Computed values

Q: What does HSE06 (partly with r2SCAN force constants) + T-matrix and Boltzmann transport give for lithium replacing silicon in β-Si3N4 (charge state -3, free-carrier scattering neglected, defect concentration 1 × 10²⁰ cm⁻³) (remark: the same calculation in r2SCAN missed its lab check on dopants that give free carriers; this method makes the pure crystal's conductivity far too high)?
A: The avg. phonon-defect scattering rate (ΔM only, f = 2 THz) is 0.069 ns⁻¹, the avg. phonon-defect scattering rate (ΔM only, f = 3 THz) is 0.44 ns⁻¹, the avg. phonon-defect scattering rate (ΔM only, f = 4 THz) is 1.0 ns⁻¹, the avg. phonon-defect scattering rate (ΔM only, f = 6 THz) is 5.3 ns⁻¹, the avg. phonon-defect scattering rate (ΔM only, f = 8 THz) is 16 ns⁻¹ and the avg. phonon-defect scattering rate (ΔM only, f = 12 THz) is 29 ns⁻¹.

Q: What does r2SCAN + T-matrix and Boltzmann transport give for niobium replacing carbon in 4H-SiC (polytype 4H, site C(k), defect charge +2, unpaired electrons: 1, Nb off-site after relaxation, defect density 1e20 cm^-3, scattering by free carriers excluded) (remark: this method missed its lab check on dopants that give free carriers; leaves out scattering by the defect's spin or reorientation)?
A: The avg. phonon-defect scattering rate (ΔM only, f = 2 THz) is 0.72 ns⁻¹, the avg. phonon-defect scattering rate (ΔM only, f = 3 THz) is 5.0 ns⁻¹, the avg. phonon-defect scattering rate (ΔM only, f = 4 THz) is 28 ns⁻¹, the avg. phonon-defect scattering rate (ΔM only, f = 6 THz) is 360 ns⁻¹, the avg. phonon-defect scattering rate (ΔM only, f = 8 THz) is 96 ns⁻¹ and the avg. phonon-defect scattering rate (ΔM only, f = 12 THz) is 71 ns⁻¹.

Q: What does r2SCAN + T-matrix and Boltzmann transport give for Nb on Ge's site in zinc-blende GeSi (F-43m) (ordered model, charge -1, 2 unpaired electrons, no free-carrier scattering, 1e20 defects/cm³) (remark: this method missed its lab check on dopants that give free carriers; leaves out scattering by the defect's spin or reorientation; the real, disordered material conducts heat much less well)?
A: The avg. phonon-defect scattering rate (ΔM only, f = 0.5 THz) is 0.00077 ns⁻¹, the avg. phonon-defect scattering rate (ΔM only, f = 1 THz) is 0.014 ns⁻¹, the avg. phonon-defect scattering rate (ΔM only, f = 1.5 THz) is 0.087 ns⁻¹, the avg. phonon-defect scattering rate (ΔM only, f = 2 THz) is 0.43 ns⁻¹, the avg. phonon-defect scattering rate (ΔM only, f = 3 THz) is 6.8 ns⁻¹ and the avg. phonon-defect scattering rate (ΔM only, f = 4 THz) is 5.6 ns⁻¹.

Q: What does PBEsol (partly with r2SCAN force constants) + T-matrix and Boltzmann transport give for zirconium at a substitutional site in c-Si (neutral, Zr relaxed off-center, defect concentration 1 × 10²⁰ cm⁻³) (remark: the same calculation in r2SCAN missed its lab check; from a small supercell, whose images affect the defect strongly)?
A: The avg. phonon-defect scattering rate (ΔM only, f = 1 THz) is 0.19 ns⁻¹, the avg. phonon-defect scattering rate (ΔM only, f = 1.5 THz) is 1.3 ns⁻¹, the avg. phonon-defect scattering rate (ΔM only, f = 2 THz) is 6.8 ns⁻¹, the avg. phonon-defect scattering rate (ΔM only, f = 3 THz) is 150 ns⁻¹, the avg. phonon-defect scattering rate (ΔM only, f = 4 THz) is 54 ns⁻¹ and the avg. phonon-defect scattering rate (ΔM only, f = 6 THz) is 42 ns⁻¹.

Q: What does r2SCAN + T-matrix and Boltzmann transport give for Si on Ge's site in diamond-cubic Ge (Fd-3m) (neutral, 1e20 defects/cm³) (remark: this method missed its lab check)?
A: The avg. phonon-defect scattering rate (ΔM only, f = 0.5 THz) is 0.0040 ns⁻¹, the avg. phonon-defect scattering rate (ΔM only, f = 1 THz) is 0.067 ns⁻¹, the avg. phonon-defect scattering rate (ΔM only, f = 1.5 THz) is 0.40 ns⁻¹, the avg. phonon-defect scattering rate (ΔM only, f = 2 THz) is 2.6 ns⁻¹, the avg. phonon-defect scattering rate (ΔM only, f = 3 THz) is 15 ns⁻¹ and the avg. phonon-defect scattering rate (ΔM only, f = 4 THz) is 16 ns⁻¹.

Task: estimate the r2SCAN + T-matrix and Boltzmann transport result for arsenic replacing indium in ZB InP (charge state +2, free-carrier scattering neglected, defect concentration 1 × 10²⁰ cm⁻³) (remark: this method missed its lab check on dopants that give free carriers).
Answer: avg. phonon-defect scattering rate (ΔM only, f = 0.5 THz) 0.0062 ns⁻¹, avg. phonon-defect scattering rate (ΔM only, f = 1 THz) 0.13 ns⁻¹, avg. phonon-defect scattering rate (ΔM only, f = 1.5 THz) 1.1 ns⁻¹, avg. phonon-defect scattering rate (ΔM only, f = 2 THz) 8.3 ns⁻¹ and avg. phonon-defect scattering rate (ΔM only, f = 3 THz) 36 ns⁻¹

Task: estimate the HSE06 (partly with r2SCAN force constants) + T-matrix and Boltzmann transport result for tungsten replacing aluminum in α-Al2O3 (#167) (charge state +3, free-carrier scattering neglected, defect concentration 1 × 10²⁰ cm⁻³) (remark: the same calculation in r2SCAN missed its lab check on dopants that give free carriers).
Answer: avg. phonon-defect scattering rate (ΔM only, f = 2 THz) 4.4 ns⁻¹, avg. phonon-defect scattering rate (ΔM only, f = 3 THz) 73 ns⁻¹, avg. phonon-defect scattering rate (ΔM only, f = 4 THz) 550 ns⁻¹, avg. phonon-defect scattering rate (ΔM only, f = 6 THz) 83 ns⁻¹, avg. phonon-defect scattering rate (ΔM only, f = 8 THz) 68 ns⁻¹ and avg. phonon-defect scattering rate (ΔM only, f = 12 THz) 42 ns⁻¹

Task: estimate the HSE06 (partly with r2SCAN force constants) + T-matrix and Boltzmann transport result for S on N's site in BN (F-43m) (charge +1, no free-carrier scattering, 1e20 defects/cm³) (remark: the same calculation in r2SCAN missed its lab check on dopants that give free carriers).
Answer: avg. phonon-defect scattering rate (ΔM only, f = 3 THz) 0.046 ns⁻¹, avg. phonon-defect scattering rate (ΔM only, f = 4 THz) 0.16 ns⁻¹, avg. phonon-defect scattering rate (ΔM only, f = 6 THz) 0.98 ns⁻¹, avg. phonon-defect scattering rate (ΔM only, f = 8 THz) 4.2 ns⁻¹, avg. phonon-defect scattering rate (ΔM only, f = 12 THz) 56 ns⁻¹ and avg. phonon-defect scattering rate (ΔM only, f = 16 THz) 78 ns⁻¹

Task: estimate the HSE06 (partly with r2SCAN force constants) + T-matrix and Boltzmann transport result for molybdenum replacing aluminum in zinc-blende AlAs (charge state +1, 2 unpaired electrons, free-carrier scattering neglected, defect concentration 1 × 10²⁰ cm⁻³) (remark: the same calculation in r2SCAN missed its lab check on dopants that give free carriers; leaves out scattering by the defect's spin or reorientation).
Answer: avg. phonon-defect scattering rate (ΔM only, f = 0.5 THz) 0.014 ns⁻¹, avg. phonon-defect scattering rate (ΔM only, f = 1 THz) 0.29 ns⁻¹, avg. phonon-defect scattering rate (ΔM only, f = 1.5 THz) 2.4 ns⁻¹, avg. phonon-defect scattering rate (ΔM only, f = 2 THz) 20 ns⁻¹, avg. phonon-defect scattering rate (ΔM only, f = 3 THz) 38 ns⁻¹ and avg. phonon-defect scattering rate (ΔM only, f = 4 THz) 23 ns⁻¹

Q: What does r2SCAN + T-matrix and Boltzmann transport give for V on Zn's site in wurtzite ZnO (P63mc) (charge +3, no free-carrier scattering, 1e20 defects/cm³) (remark: this method missed its lab check on dopants that give free carriers)?
A: The avg. phonon-defect scattering rate (ΔM only, f = 1.5 THz) is 0.045 ns⁻¹, the avg. phonon-defect scattering rate (ΔM only, f = 2 THz) is 0.16 ns⁻¹, the avg. phonon-defect scattering rate (ΔM only, f = 3 THz) is 2.1 ns⁻¹ and the avg. phonon-defect scattering rate (ΔM only, f = 4 THz) is 4.2 ns⁻¹.

Q: What does r2SCAN + T-matrix and Boltzmann transport give for chlorine replacing phosphorus in zinc-blende AlP (charge state +2, free-carrier scattering neglected, defect concentration 1 × 10²⁰ cm⁻³) (remark: this method missed its lab check on dopants that give free carriers)?
A: The avg. phonon-defect scattering rate (ΔM only, f = 1 THz) is 0.00092 ns⁻¹, the avg. phonon-defect scattering rate (ΔM only, f = 1.5 THz) is 0.0052 ns⁻¹, the avg. phonon-defect scattering rate (ΔM only, f = 2 THz) is 0.019 ns⁻¹, the avg. phonon-defect scattering rate (ΔM only, f = 3 THz) is 0.16 ns⁻¹, the avg. phonon-defect scattering rate (ΔM only, f = 4 THz) is 0.82 ns⁻¹ and the avg. phonon-defect scattering rate (ΔM only, f = 6 THz) is 0.89 ns⁻¹.

Q: What does HSE06 (partly with r2SCAN force constants) + T-matrix and Boltzmann transport give for Sc on In's site in zinc-blende InAs (F-43m) (neutral, 1e20 defects/cm³) (remark: the same calculation in r2SCAN missed its lab check)?
A: The avg. phonon-defect scattering rate (ΔM only, f = 0.5 THz) is 0.020 ns⁻¹, the avg. phonon-defect scattering rate (ΔM only, f = 1 THz) is 0.43 ns⁻¹, the avg. phonon-defect scattering rate (ΔM only, f = 1.5 THz) is 4.6 ns⁻¹ and the avg. phonon-defect scattering rate (ΔM only, f = 2 THz) is 29 ns⁻¹.

Task: estimate the r2SCAN + T-matrix and Boltzmann transport result for rhodium replacing magnesium in rock-salt MgO (charge state +1, free-carrier scattering neglected, defect concentration 1 × 10²⁰ cm⁻³) (remark: this method missed its lab check on dopants that give free carriers).
Answer: avg. phonon-defect scattering rate (ΔM only, f = 2 THz) 1.4 ns⁻¹, avg. phonon-defect scattering rate (ΔM only, f = 3 THz) 15 ns⁻¹, avg. phonon-defect scattering rate (ΔM only, f = 4 THz) 190 ns⁻¹, avg. phonon-defect scattering rate (ΔM only, f = 6 THz) 87 ns⁻¹, avg. phonon-defect scattering rate (ΔM only, f = 8 THz) 30 ns⁻¹ and avg. phonon-defect scattering rate (ΔM only, f = 12 THz) 21 ns⁻¹

Task: estimate the HSE06 (partly with r2SCAN force constants) + T-matrix and Boltzmann transport result for antimony replacing gallium in cubic GaAs (charge state +2, free-carrier scattering neglected, defect concentration 1 × 10²⁰ cm⁻³) (remark: the same calculation in r2SCAN missed its lab check on dopants that give free carriers; the change in the bonds probably reaches beyond the atoms calculated; from a small supercell, whose images affect the defect strongly).
Answer: avg. phonon-defect scattering rate (ΔM only, f = 0.5 THz) 0.0061 ns⁻¹, avg. phonon-defect scattering rate (ΔM only, f = 1 THz) 0.13 ns⁻¹, avg. phonon-defect scattering rate (ΔM only, f = 1.5 THz) 1.4 ns⁻¹, avg. phonon-defect scattering rate (ΔM only, f = 2 THz) 15 ns⁻¹, avg. phonon-defect scattering rate (ΔM only, f = 3 THz) 11 ns⁻¹ and avg. phonon-defect scattering rate (ΔM only, f = 4 THz) 2.3 ns⁻¹

Q: What does r2SCAN + T-matrix and Boltzmann transport give for sulfur at a substitutional site in C (#227) (charge state +2, free-carrier scattering neglected, defect concentration 1 × 10²⁰ cm⁻³) (remark: this method missed its lab check on dopants that give free carriers)?
A: The avg. phonon-defect scattering rate (ΔM only, f = 4 THz) is 0.13 ns⁻¹, the avg. phonon-defect scattering rate (ΔM only, f = 6 THz) is 0.80 ns⁻¹, the avg. phonon-defect scattering rate (ΔM only, f = 8 THz) is 3.3 ns⁻¹, the avg. phonon-defect scattering rate (ΔM only, f = 12 THz) is 47 ns⁻¹, the avg. phonon-defect scattering rate (ΔM only, f = 16 THz) is 130 ns⁻¹ and the avg. phonon-defect scattering rate (ΔM only, f = 24 THz) is 64 ns⁻¹.

Q: What does HSE06 (partly with r2SCAN force constants) + T-matrix and Boltzmann transport give for lead replacing aluminum in wurtzite AlN (#186) (charge state +1, free-carrier scattering neglected, defect concentration 1 × 10²⁰ cm⁻³) (remark: the same calculation in r2SCAN missed its lab check on dopants that give free carriers; from a small supercell, whose images affect the defect strongly)?
A: The avg. phonon-defect scattering rate (ΔM only, f = 2 THz) is 11 ns⁻¹, the avg. phonon-defect scattering rate (ΔM only, f = 3 THz) is 260 ns⁻¹, the avg. phonon-defect scattering rate (ΔM only, f = 4 THz) is 440 ns⁻¹, the avg. phonon-defect scattering rate (ΔM only, f = 6 THz) is 80 ns⁻¹, the avg. phonon-defect scattering rate (ΔM only, f = 8 THz) is 57 ns⁻¹ and the avg. phonon-defect scattering rate (ΔM only, f = 12 THz) is 77 ns⁻¹.